Computed values

According to r2SCAN+rVV10, monoclinic PdGaS3 [C2/m] has a net moment of 0.00 μB/atom.
According to r2SCAN+rVV10, Rb2PtCr2Te4 [Fmmm] has a density of 5.75 g/cm³, an energy above competing phases of 91 meV/atom and a cohesive energy of 3.47 eV/atom.
At the r2SCAN+rVV10 level, CoTiW2S6 [Cmcm] shows a volume of 17.0 Å³/atom.
At the r²SCAN level, Sr2C3 [C2/m] shows a volume of 17.4 Å³/atom.
At the r2SCAN+DMFT at 600 K with a fixed double counting level, tetragonal TiMn2C [P4/nmm] (double counting: fixed, bands: r2scan, kelvin: 600) shows a magnetic ions' share of the states at the poorer edge of the gap by DMFT, taken as 0 if there is no gap or a wide band sets it of 0.00 %.
According to r²SCAN, the (101) facet of tetragonal BaCdSbCl [P4/nmm] has a surface energy of 0.39 J/m2.
According to r²SCAN, the (0001) facet of rhombohedral Na2Mg3Pb2 [R-3m] has a work function of 2.34 eV.
According to PBEsol+DMFT at 600 K with a fixed double counting, paramagnetic, tetragonal CoPd2Au2 [I4/mmm] (double counting: fixed, bands: pbesol, kelvin: 600) has a paramagnet's gap by DMFT of 0.0 eV, a paramagnet's largest lasting local moment along one axis by DMFT of 1.89 μB and a largest instantaneous local moment along one axis by DMFT of 2.00 μB.
At the r²SCAN level, MnFeGe2 [Pmn21] shows a net moment of 1.20 μB/atom.
According to r²SCAN, the (001) facet of orthorhombic Co3NiPt5 [Cmcm] has a surface energy of 2.20 J/m2.
According to PBEsol+DMFT at 600 K with a fixed double counting, paramagnetic, cubic ScTaCo6 [Fm-3m] (double counting: fixed, bands: pbesol, kelvin: 600) has a paramagnet's gap by DMFT of 0.0 eV, a mass enhancement by DMFT of 1.68, an electronic heat capacity coefficient γ by DMFT, per formula unit of 48.0 mJ/(mol K²), a paramagnet's largest lasting local moment along one axis by DMFT of 0.38 μB and a largest instantaneous local moment along one axis by DMFT of 1.47 μB.
At the r2SCAN+DMFT at 600 K with a fixed double counting level, orthorhombic Fe13Pt3 [Amm2] shows a magnetic ions' share of the states at the poorer edge of the gap by DMFT, taken as 0 if there is no gap or a wide band sets it of 0.00 % and a mean lasting moment of the Fe atoms by DMFT of 2.12 μB.